We ran r²SCAN on cubic Cs3Sb (space group Fm-3m) and found that its electronic dielectric permittivity εel (r2SCAN meta-GGA) is 6.62.

We ran r²SCAN on InBiSe2I (space group R3m) and found that its electronic dielectric permittivity εel (r2SCAN meta-GGA) is 8.51.

When Ga2BaSe4 (space group Cccm) is calculated with r²SCAN, the electronic dielectric permittivity εel (r2SCAN meta-GGA) is 5.50.

When Cs2AlBO8H8 (space group P-4) is calculated with r²SCAN, the electronic dielectric permittivity εel (r2SCAN meta-GGA) is 2.36.

When 2H-plumbous iodide is calculated with r²SCAN, the electronic dielectric permittivity εel (r2SCAN meta-GGA) is 5.83. Experiment gives PbI2 (P-3m1) an electronic permittivity of 6.1 (2H, in the basal plane).

We ran r²SCAN on InLuPbS4 (space group Pnma) and found that its electronic dielectric permittivity εel (r2SCAN meta-GGA) is 8.20.

When cotunnite-type ZrO2 (space group Pnma) is calculated with r²SCAN, the electronic dielectric permittivity εel (r2SCAN meta-GGA) is 5.77. Experiment gives ZrO2 (tetragonal, P42/nmc) an electronic permittivity of 4.9 (average over directions).

When Mg2SrAs2 (space group P-3m1) is calculated with r²SCAN, the electronic dielectric permittivity εel (r2SCAN meta-GGA) is 7.44.

When BiCl3 (space group Immm) is calculated with r²SCAN, the electronic dielectric permittivity εel (r2SCAN meta-GGA) is 4.61.

We ran r²SCAN on YLiRb2Br6 elpasolite (space group Fm-3m) and found that its electronic dielectric permittivity εel (r2SCAN meta-GGA) is 3.01.

When α-CdSO4 (space group Pmn21) is calculated with r²SCAN, the electronic dielectric permittivity εel (r2SCAN meta-GGA) is 2.99.

When ScBaCsBr6 (space group P21) is calculated with r²SCAN, the electronic dielectric permittivity εel (r2SCAN meta-GGA) is 3.39.